crystal	symmetry	case	theory	remark	result	experimental value
Ca2MgRh4As3	P-4m2	-	PBEsol	-	DOS near E$_{F}$ (about ±0.4 eV) 0.514 states/eV per atom	-
GaCoRuMn(110) slab	F$\bar{4}$3m	8.2 Å thick film	r2SCAN	-	average distance from each atom to its closest neighbor 2.489 angstrom; slab thickness between the outermost nuclei 6.547 angstrom; smallest interatomic separation 2.455 angstrom	-
CuLa$_{6}$Se$_{5}$	C2/m	neutral Se monovacancy (site 3 of 3), pure-element reservoirs, 36-atom supercell	PBEsol	-	formation energy 4.76 eV	-
VHf2SeS5	Cm	-	PET-OMat-S (machine-learned potential)	doubtful: it includes the strain energy of another functional's geometry	mixing energy relative to VHf$_{2}$Se$_{6}$ and VHf$_{2}$S$_{6}$ in the P$\bar{3}$1m structure 2.113 meV per atom	-
SnTiSSe$_{3}$	Pm	2D sheet, 2-layer-thick film	LDA	-	DOS near E$_{F}$ (about ±0.2 eV) 0.245 states/eV per atom	-
Ga$_{4}$Mn$_{2}$Sc(101) slab	I4/mmm	7.9 Å thick film	r2SCAN	-	vacuum work function 4.58 eV	-
SnAu$_{3}$Mg$_{2}$Sr$_{3}$(010) slab	Amm2	13.5 Å thick film	r2SCAN	-	surface energy per unit area 0.82 J m-2	-
KGeTaS$_{5}$	P$\bar{1}$	Mo incorporated on the Ta sublattice, substituted fraction x = 1/6	r2SCAN+rVV10	-	cell spin magnetic moment 1 μB; largest single-site spin moment (m$_{max}$) 0.612 μB	-
Mo$_{4}$W$_{2}$Ta$_{3}$	P$\bar{3}$m1	neutral Mo monovacancy (next to 4 Ta and 4 W), pure-element reservoirs, 36-atom supercell	MACE-MPA-0 (machine-learned potential)	-	formation energy 3.63 eV	-
InGa7P8	R3m	Te substituting for P (site 3 of 8), 1 in 24	PET-OMat-S (machine-learned potential)	-	substitution energy 0.68 eV	-
TiBaO$_{3}$(001) slab	P2$_{1}$/m	18.9 Å thick film	r2SCAN+rVV10+SOC	-	computed min. direct gap 4.235 eV	bulk TiBaO3 (tetragonal, P4mm): smallest direct gap = 3.13 eV (single crystal, 298 K, from k^2 extrapolation, optical absorption edge)
Al$_{4}$AgNi$_{3}$(11$\bar{2}$0) slab	R3m	4.1 Å thick film	r2SCAN	doubtful: the cells may differ in a second way, such as a distortion that only some of them made, so their differences needn't come from the stated change	DOS near E$_{F}$ (about ±0.2 eV) 0.542 states/eV per atom; spin polarization near the Fermi level -27.29 %; largest single-site spin moment (m$_{max}$) 0.909 μB	-
Ba6MoWO12	R-3	-	r2SCAN+rVV10	doubtful: it includes the strain energy of another functional's geometry	formation energy -2.89 eV per atom	-
LaPt2Zn2	P2/m	Ag substituting for Zn, 1 in 12	r2SCAN+SOC	-	DOS near E$_{F}$ (about ±0.4 eV) 0.451 states/eV per atom	-
In$_{3}$AgAuPdY$_{3}$	P3	neutral Y-on-In antisite defect, supercell size: 27 atoms	r2SCAN	-	DOS near E$_{F}$ (about ±0.4 eV) 0.467 states/eV per atom	-
Hf$_{2}$PbBaO$_{6}$	Amm2	neutral Pb monovacancy, supercell size: 40 atoms	LDA	-	computed largest gap near E$_{F}$ 3.880 eV; computed electronic gap between occupied and empty levels 0.000 eV	-